{"formula": "amorphous InGaZnO4 of low density (5.53 g/cm³)", "case": "In atom (bonded to 5 O; 3.28 Å from the defect) at interstitial H (charge -1; as a hydroxyl; nearest metals In at 2.6 Å, Ga at 2.6 Å, Ga at 3.1 Å, In at 3.3 Å and Ga at 3.4 Å)", "xc": "r²SCAN", "remark": "such values missed their lab check, which had only other elements; a learned potential made the glass; metals trap two of the electrons, and in HSE06 such forms are almost never as stable as charge +1", "¹¹⁵In quadrupole coupling C_Q (eQV_zz/h) [MHz]": 327, "asymmetry parameter η of the electric field gradient tensor": 0.37}